Calculated properties

Task: estimate the r²SCAN+rVV10 result for the reaction Si-O + NH3 → Si-NH2 + H-O of one molecule with one Si-O bond in amorphous phase of Si4O5N2 (at the product geometry following scission of a representative 1.61 Å bond in a 149° Si–O–Si linkage, attacked Si originally attached to 3 O and 1 N, leaving-group O to 2 Si) (remark: a learned potential made the glass; other bonds change too).
Answer: d(Si–O) between the attacked and leaving atoms 2.91 Å, distance between the attacked Si and the N of the molecule 1.77 Å, interatomic distance between the reacting molecule's N and the migrating H 3.23 Å and O(leaving)–H(transferred) distance 0.96 Å

Q: What does r2SCAN meta-GGA give for an O atom (bonded to 3 Zn; 3.86 Å from the defect) at an O vacancy (charge +2; the missing O was bonded to 4 Zn; nearest metals Zn at 1.9 Å, Zn at 2.4 Å, Zn at 2.7 Å, Zn at 2.8 Å and Ga at 3.1 Å) in a-Ga-Zn-O (cation ratio Ga:Zn = 1:5) (remark: such values missed their lab check; a learned potential made the glass; includes a lasting rearrangement of the glass)?
A: The oxygen-17 quadrupolar coupling C_Q is 4.86 MHz and the asymmetry parameter η of the electric field gradient tensor is 0.20.

Task: estimate the HSE06 at r²SCAN's lattice result for a Mg_Si-Si_N pair in β-silicon nitride (q = 0, point group Cs).
Answer: d_min(Si–N) at the defect 1.867 Å

Q: What does r²SCAN+rVV10 give for tricarbonyl(1,3-cyclohexadiene)ruthenium adsorbed on amorphous SiO2 with 4.1 Si-CH3 per nm² (molecular adsorption, coverage 0.69 nm⁻²) (remark: one small patch, and a learned potential made the glass)?
A: The shortest adsorbate-surface H(ads)···O(surf) contact (non-bonded) is 2.40 Å.